## jeppeite (K₂Ti₆O₁₃) (space group No. 12)
r²SCAN results
zz component of the K electric-field-gradient tensor in its principal axis system: 2.21 ×10²¹ V/m²
η_Q(K): 0.34
magnitude of C_Q(K): 3.22 MHz
frequency of the uppermost K NQR line: 1.64 MHz

## CaRuGe₃ (space group No. 107)
r²SCAN results
zz component of the Ca electric-field-gradient tensor in its principal axis system: 0.63 ×10²¹ V/m²
η_Q(Ca): 0.00
magnitude of C_Q(Ca): 0.624 MHz
frequency of the uppermost Ca NQR line: 0.134 MHz
zz component of the Ru electric-field-gradient tensor in its principal axis system: 2.49 ×10²¹ V/m²
η_Q(Ru): 0.00

## TaMn₂Fe₅ (space group No. 139)
r²SCAN results
zz component of the Ta electric-field-gradient tensor in its principal axis system: -10.4 ×10²¹ V/m²
η_Q(Ta): 0.00
magnitude of C_Q(Ta): 800 MHz
frequency of the uppermost Ta NQR line: 171 MHz
zz component of the Mn electric-field-gradient tensor in its principal axis system: -1.81 ×10²¹ V/m²
η_Q(Mn): 0.00

## Ag₂B₂Se₃S (space group No. 5)
r²SCAN results
zz component of the S electric-field-gradient tensor in its principal axis system: -11.7 ×10²¹ V/m²
η_Q(S): 0.94
magnitude of C_Q(S): 19.6 MHz
frequency of the uppermost S NQR line: 11.1 MHz

## LaRh₆SiAs₃ (space group No. 187)
r²SCAN results
zz component of the As electric-field-gradient tensor in its principal axis system: 5.01 ×10²¹ V/m²
η_Q(As): 0.42
magnitude of C_Q(As): 37.7 MHz
frequency of the uppermost As NQR line: 19.4 MHz

## Ba6SbAs2P (space group P21/c)
r2SCAN+rVV10 results
zz component of the Sb electric-field-gradient tensor in its principal axis system: 13.0 ×10²¹ V/m²
η_Q(Sb): 0.60
magnitude of C_Q(Sb): 171 MHz
frequency of the uppermost Sb NQR line: 48.4 MHz
zz component of the As electric-field-gradient tensor in its principal axis system: -5.11 ×10²¹ V/m²
η_Q(As): 0.70

## SrIrPdGaSn (space group No. 129)
r²SCAN results
zz component of the Sn electric-field-gradient tensor in its principal axis system: -5.25 ×10²¹ V/m²
η_Q(Sn): 0.00

## Sc₄CoAl₃ (space group No. 123)
r²SCAN results
zz component of the Co electric-field-gradient tensor in its principal axis system: 0.27 ×10²¹ V/m²
η_Q(Co): 0.00
magnitude of C_Q(Co): 2.79 MHz
frequency of the uppermost Co NQR line: 0.597 MHz

## Cs₂CeInCl₆ (space group No. 59)
r2SCAN+U results
zz component of the Cs electric-field-gradient tensor in its principal axis system: -3.02 ×10²¹ V/m²
η_Q(Cs): 0.75
magnitude of C_Q(Cs): 0.250 MHz
frequency of the uppermost Cs NQR line: 0.050 MHz
zz component of the In electric-field-gradient tensor in its principal axis system: 1.80 ×10²¹ V/m²
η_Q(In): 0.80

## Y₂Pd₃AlSi₄ (space group No. 115)
r²SCAN results
zz component of the Y electric-field-gradient tensor in its principal axis system: 5.26 ×10²¹ V/m²
η_Q(Y): 0.07
zz component of the Al electric-field-gradient tensor in its principal axis system: -1.11 ×10²¹ V/m²
η_Q(Al): 0.00
magnitude of C_Q(Al): 3.95 MHz
frequency of the uppermost Al NQR line: 1.18 MHz

## MgAg2Zn2Ga2 (space group C2/m)
r²SCAN results
zz component of the Mg electric-field-gradient tensor in its principal axis system: -0.71 ×10²¹ V/m²
η_Q(Mg): 0.44
magnitude of C_Q(Mg): 3.41 MHz
frequency of the uppermost Mg NQR line: 0.988 MHz
zz component of the Ag electric-field-gradient tensor in its principal axis system: -4.75 ×10²¹ V/m²
η_Q(Ag): 0.12

## LaFeRhGe₂ (space group No. 119)
r²SCAN results
zz component of the Rh electric-field-gradient tensor in its principal axis system: -0.46 ×10²¹ V/m²
η_Q(Rh): 0.00
zz component of the Ge electric-field-gradient tensor in its principal axis system: 8.61 ×10²¹ V/m²
η_Q(Ge): 0.36
magnitude of C_Q(Ge): 40.8 MHz
frequency of the uppermost Ge NQR line: 6.73 MHz